First-principles data

orthorhombic MnCo2B in Cmcm, No. 63 by r2SCAN => cell volume per atom 10 Å^3/atom
NaCuF4 in Cmc21 by r²SCAN+rVV10 => cell volume per atom 12 Å^3/atom